First-principles data

polar orthorhombic (Pca21) HfO2 with Zr on 25% of the cation sites, with the dopants filling adjacent cation planes in turn, normal to the polar phase's a axis, stress-free, Hf24Zr8O64 cell, uniform polarization reversal with oxygen crossing the cation planes, through Pbcm by LDA (remark: not checked against measurements) → switching barrier 157.1 meV per formula unit, energy of the reversed state relative to the start, with the dopants left in place 0.0 meV per formula unit, spontaneous polarization (half the charge switched along c) 66.9 μC/cm²
the reaction SiH2F2* → SiHF2* + H* on W(110) by harmonic transition-state theory on RPBE//rev-vdW-DF2 (remark: it probably has a faster way to split) → log10 of the forward rate constant in s⁻¹ (200 °C) 11.7, log10 of the forward rate constant in s⁻¹ (300 °C) 11.9, log10 of the forward rate constant in s⁻¹ (400 °C) 12.1, log10 of the backward rate constant in s⁻¹ (300 °C, per site at unit coverages) 10.9, log10 of the reaction probability per collision from the gas (300 °C) 0.0
acetic acid adsorbed on diamond(100)-(2×1), with one H on each dimer atom, coverage 0.99 per nm², intact by HSE06-D3//r2SCAN+rVV10 (remark: not checked against measurements) → adsorption energy (negative if bound) -0.27 eV
gaseous InBr3(OMe2), name: tribromo(dimethyl ether)indium by ωB97M-V//ωB97X-D3(BJ) → change in the cation's energy on relaxing from the neutral's geometry -0.91 eV, change in the anion's energy on relaxing from the neutral's geometry (the anion is in loosely held pieces) -1.24 eV
gas-phase reaction GaMe2(OtBu) → GaMe2(OH) + Me2C=CH2 by transition-state theory on CCSD(T)//PBE0-D3(BJ) (remark: not checked against measurements) → log10 of the high-pressure rate constant in s⁻¹ (200 °C) -14.5, log10 of the high-pressure rate constant in s⁻¹ (300 °C) -9.6, log10 of the high-pressure rate constant in s⁻¹ (400 °C) -6.1
bare (100) face of TiN, F atom (in F2S, which has no bond to the surface; bonded to S; one of 2 alike) of reacted SF6 (split into F2S (with no bond to the surface) and 4 × F (on Ti)), coverage 0.86 per nm² by r2SCAN on r2SCAN+rVV10 geometries (remark: other products may be lower; a charge-transfer final state, so the main line may lie higher) → Bader charge of F (with the core hole, counting its charge) -0.01 e, adsorbate's gain of Bader electrons with the core hole (which overstates the charge transfer) 0.78
Ar + Ar system (two neutral atoms in free space), lowest electronic state found, classical scattering by the repulsive part of the potential, by centre-of-mass energy by scalar-relativistic ωB97M-V (remark: the same calculation in r2SCAN missed its lab check on noble gases' repulsion below 80 eV) → momentum-transfer cross section (at 100 eV) 3.75 Å², momentum-transfer cross section (at 300 eV) 2.06 Å², momentum-transfer cross section (at 1000 eV) 0.895 Å², momentum-transfer cross section (at 3000 eV) 0.384 Å²
Ru(CH2C(CH)CH2)(C6H6)* on Ru(0001) by rev-vdW-DF2 (remark: this method missed its lab check) → formation energy (against Ru(s), CH4(g) and H2(g)) 8.54 eV
F-terminated m-HfO2(-111) (18.3 F nm⁻²), reaction HfBr2* + 2 F* → Hf vacancy + HfF2Br2(g) at a top Hf atom (originally bonded to already come out onto the surface, 6.3 Å from its site, and has 6 F), in a rebuilt form of the surface, 1.31 nm² cell by ωB97M-V//r2SCAN+rVV10 (remark: not checked against measurements; the surface has many rebuilt forms, and lower ones may exist; the surface is metastable, as it has a lower form) → desorption energy of the etch product 3.10 eV
Rh (space group Fm-3m), Mg–vacancy pair moving on the Rh sublattice, path: the lowest for long-range travel by RPBE → migration barrier 1.76 eV
low-density a-InGaZnO4 (ρ = 5.24 g/cm³), In atom (bonded to 5 O; 3.99 Å from the defect) at an O vacancy (charge +2; the missing O was bonded to 2 Ga and 1 Zn; nearest metals Zn at 2.3 Å, Ga at 2.5 Å, Ga at 2.7 Å, In at 3.3 Å and Ga at 3.8 Å) by HSE06 on r2SCAN geometries (remark: such values missed their lab check, which had only other elements; a learned potential made the glass; includes a lasting rearrangement of the glass; the sign means little, as η is near 1) → quadrupole coupling C_Q of ¹¹⁵In -281 MHz
methylated a-SiO2 slab modeling SiOCH, bearing 2.8 Si-CH3 groups and 1.4 OH groups per nm², reaction O-H* + PH2(tBu) → O-PH2* + isobutane (PH2(tBu) = (tert-butyl)phosphine), 1.45 nm² cell by r2SCAN+rVV10 (remark: not checked against measurements; one patch of a glass that a learned potential made; the slab may have a lower form) → reaction energy (from the separated reactants to the separated products) -0.32 eV
the gas-phase ligand exchange HfF4 + BH3 → HfHF3 + BH2F by r2SCAN-D4//ωB97X-D3(BJ) (remark: not checked against measurements) → reaction enthalpy at 298 K 69.7 kJ/mol
an isolated pair of neutral N and Xe atoms, lowest electronic state found, relative to the separate atoms by scalar-relativistic MP2 (remark: not checked against measurements) → interaction energy (3 Å apart) 0.103 eV, interaction energy (3.25 Å apart) 0.026 eV
wurtzite ZnO with Li on 4.17% of the cation sites and Ga on 4.17% of the cation sites, stress-free, one quasi-random Zn44Li2Ga2O48 cell, uniform polarization reversal through the layered hexagonal structure by r2SCAN (remark: the same calculation in r2SCAN+rVV10 missed its lab check; real films switch at far lower fields) → intrinsic coercive field from the path's steepest slope (forward) 18.3 MV/cm, intrinsic coercive field from the path's steepest slope (backward) 17.9 MV/cm
the reaction Co(CH2CHCH2)(CO)3* + H* → Co(CO)3* + CH3CHCH2* on Co/Si-terminated CoSi(100) by rev-vdW-DF2 (remark: this method puts whole depositions too far uphill) → reaction energy (each species adsorbed separately) -1.77 eV
Al_i in amorphous In2O3, Fermi level at mid-gap by PBEsol on r2SCAN geometries (remark: not checked against measurements; a learned potential made the glass) → most stable charge state 3 e
perovskite SrTiO3 with 1 Zr for Ti in 4 formula units, (001) film at +1% biaxial strain, space group P1, pseudocubic axes a ≤ b by PBEsol (remark: not checked against measurements; for one orientation of the dopants; the cell is polar, so this may be a frozen ferroelectric's response; omits the quantum motion that keeps real SrTiO3 non-polar; includes local shifts around the defects) → ionic polarization from formal charges 20.4 μC/cm²
clean GaN (10-10), reaction Al(CH3)3(g) → Al(CH3)2* + CH3* (dissociative adsorption; Al(CH3)2 goes to the N atom and CH3 to the Ga atom) at two top atoms that surface each other across a trough (bare Ga and bare N), 1.32 nm² cell by r2SCAN+rVV10 → Bader charge of the reacting Ga atom at the transition state 1.59 e, Bader charge of the reacting N atom at the transition state -1.80 e, Bader charge of the reacting Al atom at the transition state 2.40 e, Bader charge of the reacting C atom at the transition state -0.73 e
gas-phase reaction WH5 → WH4 + H by a collision-limit estimate on r2SCAN-D4//PBE0-D3(BJ) (remark: not checked against measurements) → log10 of an upper bound on the high-pressure rate constant in s⁻¹ (200 °C) -9.7, log10 of an upper bound on the high-pressure rate constant in s⁻¹ (300 °C) -5.3, log10 of an upper bound on the high-pressure rate constant in s⁻¹ (400 °C) -2.2
reaction Nb(N(CH3)2)5(g) + Si2Cl6(g) + 1/2 H2(g) → NbSi2(s) + 5 HCN(g) + 5 CH4(g) + 6 HCl(g) by optB88-vdW//rev-vdW-DF2 (remark: this method missed its lab check, putting depositions too far uphill) → electronic reaction energy 10.27 eV, reaction free energy with each gas at 1 bar (200 °C) -0.48 eV, reaction free energy with each gas at 1 bar (300 °C) -2.44 eV, reaction free energy with each gas at 1 bar (400 °C) -4.40 eV
Si0.5Ge0.5(100)-(2×1), with one H on each dimer atom, then modified (H replaced by F: 0.8 per nm²), recoil ejection of F from the surface, kick along the outward normal to the F atom, which has 1 F-Si bond to the surface and lies 0.06 Å below the highest atom, 1.22 nm² cell at 0 K by r2SCAN (remark: not checked against measurements) → frozen-atom removal energy (to take neutral F far away with every atom frozen) 5.82 eV
Nb (space group Im-3m), Si hopping between interstitial positions by RPBE on r2SCAN geometries (remark: not checked against measurements) → solution energy at the highest saddle (against bulk Si) 1.79 eV
4H-SiC (space group P6_3mc), interstitial B (B_i), net spin 0 μB at charge +3 and 1 μB at charge +2, in a metastable form at charge +3 by HISS (remark: such values missed their lab check) → emission width at 0 K (electron capture at charge +3) 0.47 eV